Formula; Symmetry; Case; Method; Remark; Result
amorphous In-Ga mixed oxide with a molar In-to-Ga ratio of 3:1; -; "O atom (bonded to 2 In and 1 Ga; 3.26 Å from the defect) at an O vacancy holding one H (charge +1; as H on metal; the missing O was bonded to 2 In and 2 Ga; nearest metals Ga at 1.9 Å, In at 2.3 Å, Ga at 2.4 Å, In at 2.5 Å and Ga at 3.4 Å)"; DFT-r2SCAN; "such values missed their lab check; a learned potential made the glass; the structure isn't a minimum in HSE06; includes a lasting rearrangement of the glass"; "¹⁷O quadrupole coupling C_Q (eQV_zz/h) 6.41 MHz; asymmetry parameter η of the electric field gradient tensor 0.51"
β-Si3N4; P63/m; Mg on Si's site next to Si on N's site, charge -1, C1 symmetry, local vibrational mode: the 5th highest of 6, mostly of atoms other than the defect's Mg, in a phonon gap; DFT-r2SCAN; "its lab check passed, but had no case like this; the structure may be metastable in r2SCAN"; ω_harm 822 cm⁻¹
gaseous LuCl2; -; name: lutetium dichloride; binary-encounter-Bethe (BEB) theory on G0W0 levels//ωB97X-D3(BJ); not checked against measurements; "⟨σ_ion v⟩ for Maxwellian electrons at kT_e = 2 eV 5.7e-16 m³/s; ⟨σ_ion v⟩ for Maxwellian electrons at kT_e = 3 eV 3.6e-15 m³/s; ⟨σ_ion v⟩ for Maxwellian electrons at kT_e = 5 eV 2e-14 m³/s; ⟨σ_ion v⟩ for Maxwellian electrons at kT_e = 10 eV 9.1e-14 m³/s"
beta-Ga2O3; C2/m; N on O's site next to interstitial H, on the O site with 3 Ga neighbours at a mean 1.87 Å, net spin 0 μB at charge +2 and 1 μB at charge +1, in a metastable form at charge +1; DD-r2SCAN; "one charge is never the lowest (negative U); the pair isn't bound at some charges"; "mass-weighted displacement ΔQ between charge states +2 and +1 4.21 amu^½ Å; maximum atomic displacement between charge states +2 and +1 0.58 Å"
α-cristobalite SiO₂(101) slab with single (Q3) silanols at a coverage of 4.9 nm⁻²; -; "Si atom (in C6H18BiClSbSi2; bonded to 3 C and Sb; one of 2 alike) of the adsorbed product of the step O-BiCl2* + Sb(SiMe3)3 → O-BiCl(Sb(SiMe3)2)* + SiMe3Cl (earlier: BiCl3 binds at O-H and loses Cl as HCl), areal coverage of 0.61 per square nanometer"; PBEsol ΔSCF on r2SCAN+rVV10 geometries; "its lab check passed, but had no case like this; the product may have lower forms; less sure, as electrons probably drifted into a level that the hole pulls down"; "Si 2p3/2 binding energy (referenced to the vacuum level of the adsorbate-free surface, calibrated to one measured line) 105.45 eV; EB(Si 2p3/2) − EB(substrate Si 2p3/2) -2.95 eV"
single O atom on the Ru(0001) surface bearing 1.9 CH3C5H4 per nm²; -; in-plane cell area 1.59 nm²; rev-vdW-DF2; this method missed its lab check on clean surfaces; formation energy ΔEf with respect to gaseous H₂O and H₂ -0.60 eV
zinc-blende indium monophosphide; F4̄3m; substitutional Pt impurity at the In site (PtIn), spin magnetic moments of 3 and 2 μB in charge states 0 and -1, respectively; DD-r2SCAN; "the spin is unsure; from an extrapolated curve; such barriers missed their lab check, and real ones can be far lower"; "classical thermal barrier for electron capture from the 1D configuration-coordinate model, starting charge state 0 0.37 eV; hole capture barrier Eb (classical, CCD, initial charge state q = -1) 0.56 eV"
Ta (elemental tantalum); Im3̄m; randomly distributed F interstitials, 12.0 defects per 100 lattice sites, static lattice, directionally averaged; LDA + Kubo-Greenwood on PBEsol geometries; "not checked against measurements; not fully relaxed"; "residual resistivity ρ0 71.1 μΩ·cm; residual electrical resistivity normalized by defect concentration 5.9 μΩ cm per % of sites"
amorphous ZrO2; -; reaction Zr-O + H2S → Zr-SH + H-O of one molecule with one Zr-O bond, at one 2.04 Å bond picked as typical, with the attacked Zr bonded to 6 O, and the leaving O to 3 Zr at angles of 106° and 142° to the bond; rev-vdW-DF2 on r2SCAN+rVV10 geometries; "not checked against measurements; a learned potential made the glass; other bonds change too; the search is unsure in glasses with a metal"; energy of the pre-reaction complex relative to the gas-phase molecule and the bare glass 2.15 eV
B substituting for Si at the Σ9 (221)[1-10] symmetric tilt grain boundary in diamond-cubic Si; -; substituting on the most compressed Si site, charge -1, one solute atom per 1.33 nm²; DFT-r2SCAN; "not checked against measurements; no finite-size charge correction"; segregation energy relative to a substitutional site in bulk Si (negative = favorable segregation) -0.18 eV
4H-carborundum; P6₃mc; Mg-As pair (MgSi–AsSi), 4H polytype, charge 0, spin 1/2, on the quasi-cubic site of Si and the quasi-cubic site of Si, about C1 symmetry, nucleus: Si with 4 C at 1.85 to 1.89 Å, 1.85 Å from the atom with the most spin, the higher in isotropic coupling's size of 2 such; r2SCAN on HSE06 geometries; the isotropic part lacks core polarization; "isotropic part of the ²⁹Si hyperfine tensor 27.4 MHz; ²⁹Si anisotropic HFCC A_aniso (A∥ = A_iso + 2A_aniso) 0.65 MHz"
amorphous In-Zn mixed oxide with a molar In-to-Zn ratio of 1:2; -; O atom (neighbours Zn at 2.00 Å (which has 4 O), In at 2.13 Å (5 O), In at 2.19 Å (6 O), In at 2.20 Å (5 O)), quenched, defect-free, sample ID 4, 1 eV broadening applied, energy calibrant: measured ZnO peak; LAK with a full core hole on r2SCAN geometries; "not checked against measurements; a learned potential made the glass"; "σ_peak (O K-edge absorption, 1st of 3 peaks) 1.14 Mb; absolute height of the 2nd of 3 peaks in the oxygen K-edge absorption spectrum 0.65 Mb; photoabsorption cross-section σ at the 3rd of 3 O K-edge peaks 0.65 Mb"
wurtzite aluminium nitride; -; Y-Mg pair (YAl–MgAl), charge +1, spin 1, about C1 symmetry, nucleus: Al with 4 N at 1.85 to 1.91 Å, 1.91 Å from the atom with the most spin; DFT-HSE06; -; "aluminum-27 nuclear quadrupole coupling eQV_zz/h 6.98 MHz; ηQ 0.79; local spin population from Voronoi analysis -0.003 electrons; s-orbital spin population in the atom's PAW sphere -0.003 electrons; local p-channel spin population (PAW-sphere projection) -0.004 electrons; integrated d spin density inside the atomic PAW sphere 0.004 electrons"
TiN; Fm-3m; Ir migration by the vacancy mechanism, on N's site, paired with a vacancy of N; DFT-r2SCAN; -; "net Bader charge of the Ir atom in the transition state -1.35 e; Ir magnetic moment at the saddle point 0 μB; defect relaxation volume in the saddle-point configuration 21.4 Å³; minimum Ir-N distance at the transition state 2.12 Å; minimum Ir-Ti distance at the transition state 2.26 Å"
a-HfO₂ (6.7 OH/nm²); -; "O atom (in C4H10O3P; bonded to P; accepting 2 H bonds from O) of reacted BuPO3H2 (split into C4H10O3P (on Hf) and H (on O)), areal coverage of 0.42 per square nanometer"; HSE06 ΔSCF on r2SCAN+rVV10 geometries; "its lab check passed, but had no case like this; one small patch, and a learned potential made the glass; other products may be lower"; "O 1s binding energy (referenced to the vacuum level of the adsorbate-free surface, calibrated to one measured line) 535.41 eV; EB(O 1s) − EB(substrate O 1s) 1.06 eV"
α-aluminum(III) oxide; -; N-C pair (NO–CO), minimum-energy configuration at every charge state; DFT-HSE06; "the spin is unsure; not checked against measurements"; "Ω_rel for q = +1 with EF at the valence-band maximum 7.1 Å³; relaxation volume (charge state +1, electron reservoir at the CBM) 15.3 Å³"
amorphous In-Zn oxide (In:Zn = 2:1); -; "In atom (bonded to 4 O; to 5 O without the defect; 2.31 Å from the defect) at an O vacancy (charge +2; the missing O was bonded to 3 In and 1 Zn; nearest metals In at 2.3 Å, In at 2.3 Å, In at 2.6 Å, Zn at 2.7 Å and In at 3.3 Å)"; DFT-r2SCAN; "not checked against measurements; a learned potential made the glass; includes a lasting rearrangement of the glass; without the cell's charged background, about 0.2 eV higher per unit of positive charge; with the core hole its sign may differ"; "In 1s binding energy shift without final-state effects, relative to the In average in the defect-free film 0.05 eV; In 1s binding energy shift in the initial-state approximation, relative to the same atom without the defect 0.41 eV"
an NbOI2-type monolayer of NbOClBr (Cl and Br on alternate bridges, with the metals paired across Cl); -; relaxed from a polar start; r2SCAN+rVV10; not checked against measurements; "shortest niobium–oxygen distance for 6-coordinate niobium 1.82 Å; max. Nb-O distance (Nb CN = 6) 2.05 Å; d(Nb–Cl) for 6-fold coordinated Nb 2.45 Å; d(Nb–Br) for 6-fold coordinated Nb 2.68 Å"
RuTi; Pm3̄m; Ca impurity, chemical potentials bounded by the elemental phases or spontaneous vacancy formation, competing compounds not considered; PBEsol on r2SCAN geometries; "the same calculation in r2SCAN missed its lab check; may not be converged with the cell's size; this route is in doubt"; "Q (V_Ru mechanism, equilibrium, Ru-rich, from the most stable site) 9.77 eV; Q (V_Ti mechanism, equilibrium, Ru-rich, from the most stable site) 4.86 eV; Q (V_Ru mechanism, equilibrium, Ti-rich, from the most stable site) 5.24 eV; Q (V_Ti mechanism, equilibrium, Ti-rich, from the most stable site) 6.37 eV"
Zr at the coincidence interface of Mo(110) with TiN(001); -; one solute atom per 0.84 nm², matched at 12:10 surface cells, rotated by 26.2°, TiN strained by -1.9% and -4.1%; DFT-r2SCAN; "this method missed its lab check; an idealized interface, with no sites tried inside the TiN; the fracture surfaces are metastable"; "solute-induced change in the work of separation per solute atom in the Rice-Wang model, solute on the Mo side after fracture (negative = embrittling) -0.42 eV; solute-induced change in work of separation, with the solute on the Mo side after fracture -0.08 J m⁻²"
wurtzite BeO; P63mc; Li on Be's site next to interstitial H, charge 0, Cs symmetry, local vibrational mode: the only one, mainly a stretch of O-H; RPBE at r2SCAN's lattice; rough, as the stretch pulls hard on its neighbours; ω_harm 3518 cm⁻¹
Cl_i near the a-SiO₂/a-InGaZnO₄ interface; -; distance to interface 2 = 0.1 Å, in a-InGaZnO₄, CN(O) = 1 at q = +1, CN(In) = 1 and CN(Si) = 1 at q = -1; DFT-HSE06; "one site in one model; a metastable level; the glass itself may hold the carrier; this method missed its lab check; includes rebonding"; mass-weighted displacement ΔQ between charge states +1 and 0 15.1 amu^½ Å
Si–N bond-breaking reaction between H₃PO₄ and SiF₃-N(SiH₃)₂ (silicon nitride in the cluster approximation) under aqueous conditions; -; plus 6 explicit H2O, etchant conc. 1 M, proceeding associatively; ωB97M-V/SMD//B3LYP-D4; this method missed its lab check; Gibbs energy ΔG of the post-reactive complex relative to the reactants at infinite separation (25 °C) -7.6 kJ mol⁻¹
Ge–H bond oxidation in Ge(GeH₃)₃-H (Ge cluster model) by aqueous ClO⁻; -; one-step oxidation, [etchant] = 1 M, 3 extra explicit H2O; ωB97M-V/SMD//B3LYP-D4; "this method missed its lab check; B3LYP-D4 and ωB97M-V disagree, so the saddle may be misplaced; only the oxidant's O transfer was searched, and its Cl transfer may be much faster; ωB97M-V's barriers for Ge and SiGe are far above those from measured etch rates"; "gas-phase electronic contribution to the activation free energy at 25 °C 51.2 kJ mol⁻¹; continuum solvation contribution to ΔG‡ at 25 °C 14.3 kJ mol⁻¹; ΔZPE‡ at 25 °C -4.5 kJ mol⁻¹; thermal correction to ΔH‡ at 25 °C (ZPE not included) 4.4 kJ mol⁻¹; entropy term (-TΔS) of the free energy barrier at 25 °C 43.4 kJ mol⁻¹"